We ran rev-vdW-DF2 on a freestanding sheet of rhombohedral PbBr2 (R-3m) (layer count 2) and found that its electron affinity is 4.47 eV. Experiment gives HfO2 (phase not stated) an electron affinity of 2.5 eV. When a (100)-oriented surface of tetragonal HfO2 (P42/nmc) (3.6 Å thick layer) is calculated with DFT (r2SCAN), the electron affinity is 2.14 eV. We ran HSE03 on a (001)-oriented surface of PbCl2-type ThS2 (8.6 Å thick layer) and found that its electron affinity is 3.49 eV. When a freestanding sheet of rhombohedral BiI3 (1-layer slab) is calculated with PBEsol+D3, the electron affinity is 3.98 eV. When KCl (Fm-3m) is measured, the electron affinity is 0.38 eV (single crystal, additively coloured crystal with K colloids, 300-450 C, assuming metal work function 2.2 eV, electronic conductivity temperature dependence). We ran BLYP on a (110)-oriented surface of rock-salt KCl (Fm-3m) (13.3 Å thick layer) and found that its electron affinity is 1.24 eV. When the (010) surface of TlGaAlP3 (Imm2) (8.0 Å film) is calculated with DFT (LDA), the electron affinity is 4.20 eV. As measured, BN (cubic, F-43m) has an electron affinity of -0.3 eV. We ran DFT (PBE) on the (11-20) surface of w-BN (P63mc) (7.7 Å film) and found that its electron affinity is 2.67 eV. We ran hybrid DFT (HSE06) on the (100) surface of ZrTiO4 (Pmma) (7.8 Å film) and found that its electron affinity is 3.77 eV.